HSE06 gives Al₅AuS₈ [#216] a computed Eg (direct) of 2.17 eV.
HSE06 gives Ga₄O₁₂SnZr₂ [#12] a computed Eg (direct) of 4.38 eV.
HSE06 gives H₆LiMg₂Tc [#148] a computed Eg (direct) of 3.76 eV.
HSE06 gives BaPbTi2O6 [R3m] a computed Eg (direct) of 3.99 eV.
r2SCAN+rVV10 gives Hg₃O₅Si [#2] a computed Eg (direct) of 1.44 eV.
HSE06 gives ILuS [#59] a computed Eg (direct) of 3.41 eV.
r2SCAN+rVV10 gives AsTe₃ [#12] (no spin) a computed Eg (direct) of 0.22 eV.
HSE06 predicts that ILaTe [#14] has a computed Eg (direct) of 2.42 eV.
HSE06 gives KNa2Sb [Fm-3m] a computed Eg (direct) of 1.41 eV. In experiments on it, the band gap is 1.0 eV (cubic, p-type photocathode).
HSE06 gives ordered In₀.₅Al₀.₅Cl₂ [#88] a computed Eg (direct) of 4.88 eV.
HSE06 predicts that dehydrated K-natrolite (Al₂K₂O₁₀Si₃) has a computed Eg (direct) of 6.52 eV.
HSE06 predicts that MnNO₇Sr [#160] has a computed Eg (direct) of 3.31 eV.
HSE06 predicts that lithium aluminum disulfide [#1] has a computed Eg (direct) of 4.27 eV.
HSE06+D3 gives scandium oxide chloride [#129] a computed Eg (direct) of 5.82 eV, a volumetric mass density of 3.46 g/cm^3 and a decomposition energy ΔEd (compound minus competing phases) of 95 meV per atom.
HSE06 predicts that LiPbF3 [Amm2] has a computed Eg (direct) of 5.64 eV.
HSE06 predicts that BeBr₃Cu [#136] has a computed Eg (direct) of 4.13 eV.
HSE06 gives I₃TeTl₅ [#1] a computed Eg (direct) of 1.94 eV.
HSE06 predicts that BaCuErSe₃ [#63] (remark: 4f levels left out) has a computed Eg (direct) of 2.04 eV.
HSE06 predicts that gamma-cuprous iodide has a computed Eg (direct) of 2.71 eV. In experiments on it, the band gap is 3.12 eV (γ, zincblende, 0 K, direct).
HSE06 gives Cs2LiCoH6 [P-3m1] a computed Eg (direct) of 4.45 eV.
HSE06 predicts that KLuSnO4 [Pnma] has a computed Eg (direct) of 3.76 eV.
PBEsol gives BeO₃Si [#39] a computed Eg (direct) of 5.72 eV.
r2SCAN+rVV10 gives gallium orthoarsenate [#82] a computed Eg (direct) of 4.77 eV.
HSE06 predicts that vacancy-ordered double perovskite cesium tin(IV) bromide has a computed Eg (direct) of 2.20 eV.